ordered In4.5Ga0.5Pb (space group Pmmm)
functional: r2SCAN
remark: doubtful: it includes the strain energy of another functional's geometry
E_form: 0.02 eV atom⁻¹

BaMg6Au4 (space group P-6m2)
functional: vdW-DF3-opt1
remark: doubtful: it includes the strain energy of another functional's geometry
E_form: -0.59 eV atom⁻¹

Au3Pd4Sn2 (space group C2/m)
functional: PBEsol
E_form: -0.36 eV atom⁻¹

La8Au6LiCu (space group Fmm2)
functional: PET-OMat-S (machine-learned potential)
E_form: -0.64 eV atom⁻¹

CdMgSe3Zn (space group P63mc)
functional: GAM
remark: doubtful: it includes the strain energy of another functional's geometry
E_form: -0.59 eV atom⁻¹

CaNaP (space group F-43m)
functional: r²SCAN+D3(BJ)
E_form: -1.02 eV atom⁻¹

La3Rh2In3 (space group P-62m)
functional: r2SCAN
E_form: -0.72 eV atom⁻¹

BInP2 (space group R3m)
functional: PET-MAD-S 1.6 (machine-learned potential)
E_form: 0.02 eV atom⁻¹

LuScO3 (space group P63/mmc)
functional: vdW-DF-cx
remark: doubtful: it includes the strain energy of another functional's geometry
E_form: -3.74 eV atom⁻¹

Al3C2NTi6 (space group P6322)
functional: PET-OMat-S (machine-learned potential)
E_form: -0.90 eV atom⁻¹

GaInLaY (space group P4mm)
functional: LDA
remark: doubtful: it includes the strain energy of another functional's geometry
E_form: -0.58 eV atom⁻¹

InMgScZn (space group F-43m)
functional: LDA
remark: doubtful: it includes the strain energy of another functional's geometry
E_form: -0.29 eV atom⁻¹

InGeS3 (space group C2/m)
functional: r²SCAN+D3(BJ)
E_form: -0.56 eV atom⁻¹

MgNa2Se4Zr (space group P2/m)
functional: HSE06
E_form: -1.46 eV atom⁻¹

CsK2Li3O12Se3 (space group Imm2)
functional: HSE06
E_form: -1.44 eV atom⁻¹

Bi4CsK2RbSr4 (space group I4mm)
functional: r2SCAN
E_form: -0.87 eV atom⁻¹